SrAgCrSe₃ (P2₁/m) by HSE12s => calculated widest gap near the Fermi level 0.928 eV, calculated gap between filled and empty levels 0.928 eV, largest spin moment on one atom 3.277 μB
YAgZrS4 (Imma), Se substituting for S (next to 1 Ag, 2 Y and 1 Zr), 1 in 16 by DFT-PBEsol => calculated widest gap near the Fermi level 0.378 eV, calculated gap between filled and empty levels 0.378 eV
Ga6P4SbAs (C222), neutral As-on-P antisite (site 2 of 2), 48-atom cell by DFT-r2SCAN => calculated widest gap near the Fermi level 1.161 eV, calculated gap between filled and empty levels 1.161 eV
vacancy-ordered double perovskite Rb2HfCl6 (Fm-3m) by DFT-r2SCAN => calculated widest gap near the Fermi level 4.567 eV, calculated gap between filled and empty levels 4.567 eV
SrV₂P₄O₁₄ (P1̄), nitrogen substituting for oxygen (N_O) (site 5 of 7), 1 in every 28 substituted by PBE0 (remark: doubtful) => calculated widest gap near the Fermi level 3.950 eV
WMoS₄, vanadium substituting for molybdenum in a sheet, 1 in every 6 substituted by r²SCAN-L => calculated widest gap near the Fermi level 1.490 eV, calculated gap between filled and empty levels 0.000 eV
Cs₂ScCl₅ (P4/mmm), iodine substituting for chlorine (I_Cl) (6-fold site), 1 in every 20 substituted by DFT-HSE06 => calculated widest gap near the Fermi level 4.793 eV, calculated gap between filled and empty levels 4.793 eV
H₆CdI₂C₂N₂O₂ (P1̄), phosphorus substituting for carbon (P_C), 1 in every 4 substituted by HSE06+D3(BJ) => calculated widest gap near the Fermi level 2.143 eV, calculated gap between filled and empty levels 2.143 eV, net spin moment of the cell 1 μB, largest spin moment on one atom 0.246 μB
In6GaP4As3 (Cm), neutral As vacancy (site 1 of 3), 28-atom cell by r²SCAN+D3(BJ)-ATM => calculated widest gap near the Fermi level 0.291 eV, calculated gap between filled and empty levels 0.000 eV
NiRhF₆ (R3̄), copper substituting for nickel (Cu_Ni), 1 in every 4 substituted by r²SCAN+rVV10 => calculated widest gap near the Fermi level 1.625 eV, calculated gap between filled and empty levels 0.000 eV
Cd₈SSe₇ (P3m1) by vdW-DF3-opt1 => calculated widest gap near the Fermi level 0.475 eV, calculated gap between filled and empty levels 0.475 eV
Cd₄HgS₂Se₃ (P1), neutral selenium vacancy defect (Vac_Se) (site 2 of 3), 30-atom host supercell by DFT-HSE06 => calculated widest gap near the Fermi level 1.789 eV, calculated gap between filled and empty levels 1.789 eV